First-principles data

With DFT-r2SCAN, we obtain for ZnTi2O4 (No. 63) (in the ZnAl2O4 lattice) an average nearest-neighbor distance ⟨dNN⟩ of 1.950 angstrom and an average Ti-site bond length (6 nearest neighbors) of 1.966 angstrom.
Calculations on Zn3Se2Te (No. 119) (+3% uniaxial deformation along [100], cell otherwise fixed) with DFT-HSE06 yield an average nearest-neighbor distance ⟨dNN⟩ of 2.530 angstrom, a min. Se–1NN distance of 2.501 angstrom and a d_max from Se to its first coordination shell of 2.531 angstrom.